According to DFT (PBEsol), tetragonal titanium chromium manganese carbide TiCrMnC in #123 has a ΔH$_f$ of -0.39 eV atom⁻¹.

At the r2SCAN meta-GGA level, cubic intermetallic Sc$_8$MnRh$_7$ in #221 shows a ΔH$_f$ of -0.93 eV atom⁻¹.

According to r2SCAN meta-GGA, monoclinic calcium gallium arsenide Ca$_3$Ga$_3$As$_4$ in #10 has a ΔH$_f$ of -0.93 eV atom⁻¹.

At the r2SCAN+rVV10 level, orthorhombic copper tungsten selenide Cu$_4$WSe$_5$ in #20 shows a ΔH$_f$ of -0.25 eV atom⁻¹.

According to r2SCAN+U, rhombohedral barium molybdenum technetium oxide Ba$_4$Mo$_2$TcO$_{12}$ in #166 has a ΔH$_f$ of -2.65 eV atom⁻¹.

At the r2SCAN meta-GGA level, orthorhombic intermetallic Fe$_5$Al$_6$ in #71 shows a ΔH$_f$ of -0.20 eV atom⁻¹.

At the r2SCAN meta-GGA level, Co5NiPt2 in P4/mmm shows a ΔH$_f$ of -0.08 eV atom⁻¹.

According to r2SCAN meta-GGA, Al3C in P1 has a ΔH$_f$ of -0.06 eV atom⁻¹.

According to r2SCAN meta-GGA, orthorhombic cerium manganese iron boride CeMnFeB$_6$ in #44 (without spin polarization) has a ΔH$_f$ of -0.49 eV atom⁻¹.

At the r2SCAN meta-GGA level, monoclinic lanthanum hafnium oxide LaHfO in #11 shows a ΔH$_f$ of -1.65 eV atom⁻¹.

At the r2SCAN meta-GGA level, Ca9Sn3O in P-3m1 shows a ΔH$_f$ of -1.01 eV atom⁻¹.

According to r2SCAN+U, tetragonal calcium lanthanum copper oxide Ca$_2$La$_2$Cu$_3$O$_8$ in #139 has a ΔH$_f$ of -2.46 eV atom⁻¹.

According to r2SCAN meta-GGA, rhombohedral manganese nitride Mn$_4$N$_3$ in #166 has a ΔH$_f$ of -0.50 eV atom⁻¹.

At the r2SCAN+rVV10 level, Pd3InAs3 in Pmn21 shows a ΔH$_f$ of -0.35 eV atom⁻¹.

According to r2SCAN meta-GGA, orthorhombic intermetallic YCoIn$_2$ in #51 has a ΔH$_f$ of -0.36 eV atom⁻¹.

At the r2SCAN+rVV10 level, trigonal scandium silver antimonide ScAg$_3$Sb$_2$ in #164 shows a ΔH$_f$ of -0.26 eV atom⁻¹.

At the r2SCAN meta-GGA level, triclinic O7 Se2 Zn2 in #1 shows a ΔH$_f$ of -1.06 eV atom⁻¹.

At the r2SCAN meta-GGA level, orthorhombic lanthanum silver ruthenium oxide LaAgRuO$_4$ in #26 (without spin polarization) shows a ΔH$_f$ of -1.85 eV atom⁻¹.

According to r2SCAN+rVV10, rhombohedral Cd2 Li6 O8 in #160 has a ΔH$_f$ of -1.43 eV atom⁻¹.

According to r2SCAN meta-GGA, orthorhombic strontium zinc sulfide SrZnS$_2$ in #29 has a ΔH$_f$ of -1.68 eV atom⁻¹.

According to r2SCAN meta-GGA, monoclinic gallium molybdenum nitride GaMo$_3$N$_5$ in #11 has a ΔH$_f$ of -0.48 eV atom⁻¹.

At the r2SCAN+rVV10 level, monoclinic O7 Sb1 Ta2 in #9 shows a ΔH$_f$ of -2.65 eV atom⁻¹.

According to r2SCAN+U, monoclinic rubidium iron gallium oxide Rb$_4$Fe$_3$GaO$_8$ in #9 has a ΔH$_f$ of -1.82 eV atom⁻¹.

At the r2SCAN meta-GGA level, monoclinic strontium lanthanum scandium oxide Sr$_2$LaScO$_5$ in #5 shows a ΔH$_f$ of -3.41 eV atom⁻¹.

At the r2SCAN meta-GGA level, orthorhombic strontium tin sulfide Sr$_3$SnS$_5$ in #60 (without spin polarization) shows a ΔH$_f$ of -1.75 eV atom⁻¹.

When TiO2 (rutile, P42/mnm) is measured, the formation enthalpy is -944 kJ/mol (298 K). At the r2SCAN meta-GGA level, baddeleyite-type TiO$_2$ shows a ΔH$_f$ of -3.29 eV atom⁻¹.

At the r2SCAN meta-GGA level, monoclinic scandium titanium nitride Sc$_2$TiN$_2$ in #11 shows a ΔH$_f$ of -1.67 eV atom⁻¹.

According to r2SCAN meta-GGA, monoclinic Cu1 Ir2 Mg1 Y1 Zn1 in #8 has a ΔH$_f$ of -0.54 eV atom⁻¹.

Experimentally, AlN (P63mc) has a formation enthalpy of -80 kcal/mol (291 K). At the r2SCAN+rVV10 level, zincblende AlN shows a ΔH$_f$ of -1.65 eV atom⁻¹.

At the r2SCAN+rVV10 level, Fe2PdSb6 in Pnnm shows a ΔH$_f$ of -0.10 eV atom⁻¹.

According to r2SCAN meta-GGA, trigonal titanium nickel boride Ti$_2$NiB$_3$ in #164 has a ΔH$_f$ of -0.78 eV atom⁻¹.

At the r2SCAN+U level, monoclinic copper cobalt oxide Cu$_2$Co$_3$O$_4$ in #7 shows a ΔH$_f$ of -0.98 eV atom⁻¹.